## HZO (Cmmm, #65), As interstitial defect
r2SCAN meta-GGA results
nearest-neighbour As–O distance, charge state +5: 1.79 Å
nearest-neighbour As–O distance, charge state -1: 2.05 Å
nearest-neighbour As–Hf distance, charge state -3: 2.56 Å
nearest-neighbour As–Hf distance, charge state -4: 2.55 Å
nearest-neighbour As–Hf distance, charge state -5: 2.52 Å

## rutile (titanium dioxide), As atom occupying an O lattice site
r2SCAN meta-GGA results
remark: this charge state isn't settled
nearest-neighbour As–O distance, charge state +5: 1.74 Å
Δr(As) from the lattice site, q = +5: 1.43 Å
nearest-neighbour As–Ti distance, charge state -1: 2.37 Å
Δr(As) from the lattice site, q = -1: 0.66 Å